DFT results

r2SCAN+U gives Mg2Mn3O8 (C2/m) a shear modulus of 50.8 GPa, a Young's modulus of 136 GPa, a Poisson ratio of 0.34, a density of 4.31 g/cm³, a hydrostatic bulk modulus of 123 GPa and a universal anisotropy index of 9.7.
r²SCAN gives Sc7Al3 (Immm) a shear modulus of 43.8 GPa, a Young's modulus of 109 GPa, a Poisson ratio of 0.24, a density of 3.04 g/cm³, a hydrostatic bulk modulus of 70.0 GPa and a universal anisotropy index of 0.64.
r²SCAN predicts that NbSn2 (Fddd) has a shear modulus of 49.2 GPa, a Young's modulus of 127 GPa, a Poisson ratio of 0.30, a density of 8.12 g/cm³, a hydrostatic bulk modulus of 104 GPa and a universal anisotropy index of 0.21. In the lab, it shows a density of 8.08 g/cm³.
r2SCAN+rVV10 gives KF·4H2O (P21/c) a shear modulus of 6.1 GPa, a Young's modulus of 16.8 GPa, a Poisson ratio of 0.38, a density of 1.51 g/cm³, a hydrostatic bulk modulus of 22.6 GPa and a universal anisotropy index of 0.45. Measurements on it find a density of 1.45 g/cm³.
r²SCAN predicts that Ti2Ni3Ir3 (Pmmm) has a shear modulus of 136 GPa, a Young's modulus of 347 GPa, a Poisson ratio of 0.27, a density of 13.6 g/cm³, a hydrostatic bulk modulus of 256 GPa and a universal anisotropy index of 0.49.
r²SCAN gives HfNbAl6 (P4/mmm) a shear modulus of 106 GPa, a Young's modulus of 249 GPa, a Poisson ratio of 0.17, a density of 5.49 g/cm³, a hydrostatic bulk modulus of 125 GPa and a universal anisotropy index of 0.29.
r²SCAN gives Sc4Rh2PdCu (R-3m) a shear modulus of 44.0 GPa, a Young's modulus of 118 GPa, a Poisson ratio of 0.35, a density of 6.79 g/cm³, a hydrostatic bulk modulus of 128 GPa and a universal anisotropy index of 0.11.
r²SCAN gives La2InGa3 (Fmmm) a shear modulus of 50.4 GPa, a Young's modulus of 121 GPa, a Poisson ratio of 0.20, a density of 6.56 g/cm³, a hydrostatic bulk modulus of 66.3 GPa and a universal anisotropy index of 0.13.
r²SCAN predicts that magnesium tin nitride (Pna2_1) has a shear modulus of 66.5 GPa, a Young's modulus of 171 GPa, a Poisson ratio of 0.29, a density of 5.10 g/cm³, a hydrostatic bulk modulus of 133 GPa and a universal anisotropy index of 0.03.
r²SCAN gives YSc2Ni2 (Cmc2_1) a shear modulus of 20.2 GPa, a Young's modulus of 56.1 GPa, a Poisson ratio of 0.39, a density of 5.01 g/cm³, a hydrostatic bulk modulus of 82.3 GPa and a universal anisotropy index of 1.4.
r2SCAN+U gives GeVMoO6 (Pc) a shear modulus of 122 GPa, a Young's modulus of 314 GPa, a Poisson ratio of 0.28, a density of 5.69 g/cm³, a hydrostatic bulk modulus of 242 GPa and a universal anisotropy index of 0.99.
r2SCAN+rVV10 predicts that C9H13N5S2 (P-1) has a shear modulus of 6.5 GPa, a Young's modulus of 17.1 GPa, a Poisson ratio of 0.31, a density of 1.55 g/cm³, a hydrostatic bulk modulus of 12.7 GPa and a universal anisotropy index of 5.9.
r²SCAN predicts that Pd2Sn (Pnma) has a shear modulus of 22.0 GPa, a Young's modulus of 62.8 GPa, a Poisson ratio of 0.43, a density of 10.9 g/cm³, a hydrostatic bulk modulus of 141 GPa and a universal anisotropy index of 1.9. In experiments on it, the density is 11.08 g/cm³ (paolovite, calculated from cell, X-ray).
r²SCAN gives Zr9Co2P4 (P4/mbm) a shear modulus of 86.3 GPa, a Young's modulus of 215 GPa, a Poisson ratio of 0.25, a density of 6.57 g/cm³, a hydrostatic bulk modulus of 143 GPa and a universal anisotropy index of 0.25.
r2SCAN+U gives Rb2MnCl2F2 (I4/mmm) a shear modulus of 14.5 GPa, a Young's modulus of 37.5 GPa, a Poisson ratio of 0.29, a density of 3.54 g/cm³, a hydrostatic bulk modulus of 29.0 GPa and a universal anisotropy index of 2.6.
r2SCAN+U gives Co2TeO6 (P4_2/mnm) a shear modulus of 123 GPa, a Young's modulus of 316 GPa, a Poisson ratio of 0.28, a density of 6.57 g/cm³, a hydrostatic bulk modulus of 241 GPa and a universal anisotropy index of 3.5.
r2SCAN+rVV10 gives AlPSe2S2 (P1) a shear modulus of 17.4 GPa, a Young's modulus of 43.0 GPa, a Poisson ratio of 0.24, a density of 3.23 g/cm³, a hydrostatic bulk modulus of 26.2 GPa and a universal anisotropy index of 2.9.
r²SCAN gives Y4CoIn (F-43m) a shear modulus of 27.6 GPa, a Young's modulus of 70.7 GPa, a Poisson ratio of 0.28, a density of 5.62 g/cm³, a hydrostatic bulk modulus of 53.6 GPa and a universal anisotropy index of 0.02.
r²SCAN gives Sc2Pt2Zn3 (C2/m) a shear modulus of 41.9 GPa, a Young's modulus of 113 GPa, a Poisson ratio of 0.34, a density of 9.51 g/cm³, a hydrostatic bulk modulus of 117 GPa and a universal anisotropy index of 0.64.
r2SCAN+U gives Ba3CrTi2O9 (C2/m) a shear modulus of 116 GPa, a Young's modulus of 286 GPa, a Poisson ratio of 0.23, a density of 6.21 g/cm³, a hydrostatic bulk modulus of 174 GPa and a universal anisotropy index of 0.13.
r²SCAN gives CoPd6Zn (P4/mmm) a shear modulus of 48.6 GPa, a Young's modulus of 133 GPa, a Poisson ratio of 0.37, a density of 11 g/cm³, a hydrostatic bulk modulus of 173 GPa and a universal anisotropy index of 1.8.
r2SCAN+rVV10 gives C4H5EuN2O7S (P2_1/c) a shear modulus of 17.4 GPa, a Young's modulus of 45.0 GPa, a Poisson ratio of 0.30, a density of 2.99 g/cm³, a hydrostatic bulk modulus of 35.3 GPa and a universal anisotropy index of 2.8.
r²SCAN gives Sc4Si3 (I-43d) a shear modulus of 56.6 GPa, a Young's modulus of 140 GPa, a Poisson ratio of 0.24, a density of 3.19 g/cm³, a hydrostatic bulk modulus of 89.3 GPa and a universal anisotropy index of 0.27.
r²SCAN gives YPt4Zn2Al (R-3m) a shear modulus of 36.6 GPa, a Young's modulus of 101 GPa, a Poisson ratio of 0.38, a density of 12.9 g/cm³, a hydrostatic bulk modulus of 124 GPa and a universal anisotropy index of 1.6.